formula, symmetry, system, theory, calculated band gap [eV], measured
PbZnSe2, P3m1, -, r²SCAN+rVV10, 0.79, -
ordered InSe0.75S0.25, P3m1, -, LDA (VWN), 0.22, -
wurtzite cadmium sulfide, P63mc, -, HSE, 1.92, band gap 2.4 eV (295 K)
calcium zirconate, P4mm, on the lattice of PbZrO3, HSE06@PBE, 5.11, -